| crystal | functional | remark | segregation energy from its most stable site in bulk Rh (negative if bound) [eV] |
|---|---|---|---|
| H diffusion along the Σ7 (321)[-111] symmetric tilt grain boundary in fcc Rh | DFT-r2SCAN | this method missed its lab check | -0.27 |